First-principles data

Task: estimate the PBEsol result for randomly placed Co atoms on Al sites in CoAl in Pm-3m (2.8 per 100 lattice sites, or 6% of the Al sites, begun with parallel moments).
Answer: typical distance from Al to the nearest Al 2.81 Å, typical distance from Al to the nearest Co 2.44 Å and typical distance from Co to the nearest Co 2.81 Å